| compound | space group | case | method | result |
|---|---|---|---|---|
| USbS | P4/nmm | plutonium substitutional on uranium, 1 of 8 replaced | r²SCAN | average DOS within approximately ±0.4 eV of the Fermi level 0.835 states/eV per atom; spin polarization near the Fermi level 70.89 %; total spin moment per cell 24.06 μ_B; largest local magnetic moment (spin contribution) 5.199 μ_B |
| K2ScBiTe4 | P2/m | selenium substitutional on tellurium (next to 2 Bi, 3 K and 1 Sc), 1 of 16 replaced | DSH | calculated width of the largest electronic gap close to E_F 2.320 eV; calculated electronic gap between occupied and empty levels 2.320 eV |
| Y3ScO6 | Cmc2_1 | - | DD-RSH-CAM | calculated width of the largest electronic gap close to E_F 6.869 eV; calculated electronic gap between occupied and empty levels 6.869 eV |
| 3R-ScAgO2(11-20) surface | - | slab thickness = 8.0 Å | optB88-vdW | surface energy 1.30 J m⁻² |